First-principles data

bcc Ta (+2.4% uniaxial deformation along [111]) was studied in r2SCAN, where its lattice constant a equals 3.317 Å, its density equals 16.48 g/cm³, its mean distance to the nearest neighbour equals 2.852 Å, its shortest distance from Ta to its first shell of neighbours equals 2.852 Å, its longest distance from Ta to its first shell of neighbours equals 2.933 Å and its mean transverse strain equals -0.789 %. Measurements on unstrained Ta (bcc, Im-3m) find a = 3.298 Å (298 K, X-ray diffraction) and a density of 16654 kg/m³ (293 K).

BaCdF4 (Cmc21) was studied in r2SCAN, where its static permittivity equals 10.1.

CuGe3La3 (#44) was studied in r2SCAN+SOC, where its density of states within about 0.2 eV of the Fermi level equals 0.784 states/eV per atom.

Ru3Si2W (#123) was studied in PBEsol, where its lowest optical phonon at the zone centre (negative if imaginary) equals 82.59 cm⁻¹, its resistivity from phonons at 300 K (in the basal plane) equals 12.26 μΩ cm, its resistivity from phonons at 300 K (along c) equals 35.74 μΩ cm, its electron-phonon coupling constant λ equals 0.712 and its electrons' mean free path at 300 K equals 10.97 nm.

CuLaS2 (#156) ([0001]–[1-100] shear strain: +2.25%) was studied in HSE06 (remark: without LO-TO splitting), where its top optical phonon equals 311 cm-1.

BaNiOS3Sr2 (#15) was studied in HSE06, where its largest spin moment on one atom equals 1.472 μB.

Within vdW-DF-C09, ordered Mg0.5Zn0.5O (#115) (+1% isotropic strain within the (001) plane) is found to have an energy relative to the unstrained cell of 0.390 meV/atom and a mean in-plane stress, positive in tension of 0.534 GPa.

Within PET-MAD-S 1.6 (machine-learned potential), Ca3O6W (#14) ([100]–[010] shear strain: +1.5%) is found to have an energy relative to the unstrained cell of 0.645 meV/atom and a shear stress of 1.084 GPa.

Within PBEsol0, N2O2Pt (#166) (+1.5% isotropic strain within the (0001) plane) is found to have a theoretical smallest direct gap of 4.571 eV.

GeIrV (#216) (at the lattice parameters of VCoGe) was studied in PBEsol (remark: doubtful: the gap is so narrow that the bands may be crossed or inverted), where its theoretical smallest direct gap equals 0.989 eV.

Within PBEsol, B6Hf2Sc (#191) is found to have a density of states within about 0.2 eV of the Fermi level of 0.152 states/eV per atom, a shear modulus (Hill average) of 246.8 GPa, a Young's modulus (Hill average) of 554.1 GPa, an elastic constant C11 of 600.4 GPa, an elastic constant C12 of 55.42 GPa and an elastic constant C13 of 110.0 GPa.

Al2As6Ga5P (#160) was studied in PBEsol, where its bulk modulus equals 72 GPa.

Within DD-r2SCANH, half-Heusler TiCoAs (F-43m) (at 12 GPa) is found to have a theoretical band gap of 1.80 eV.

ordered Ta0.5Nb0.5V2 (#216) was studied in MACE-MPA-0 (machine-learned potential) (remark: without LO-TO splitting), where its top optical phonon equals 232 cm-1.

Cu3Mo (#123) (at the lattice parameters of TaCu3) was studied in r2SCAN, where its density of states within about 0.2 eV of the Fermi level equals 0.690 states/eV per atom, its mean Fermi velocity equals 4.389 10⁵ m/s, its Drude plasma energy (mean over directions) equals 6.045 eV, its Drude plasma energy (in the basal plane) equals 6.402 eV, its Drude plasma energy (along c) equals 5.260 eV and its resistivity times mean free path, ρλ (mean over directions) equals 7.674 10⁻¹⁶ Ω m².

Co3Si (Pm-3m) was studied in HSE06, where its density of states within about 0.4 eV of the Fermi level equals 0.263 states/eV per atom, its spin polarisation near the Fermi level equals -3.42 %, its highest zone-centre vibration of the computed cell equals 354.3 cm⁻¹ and its largest spin moment on one atom equals 1.790 μB.